Simulation summary

As3Ga4Sb (No. 215), face: (1 1 0)
functional: r2SCAN+rVV10
surface energy of the most stable (110) termination: 0.73 J/m^2

tungsten (110) [Im-3m]/tantalum tetratelluride (110) [P4/mcc] interface, lattice match 4
functional: r2SCAN+rVV10
ideal work of separation: 1.83 J/m^2
shortest film–substrate distance: 2.58 angstrom
work function difference (W minus TaTe4): 1.06 eV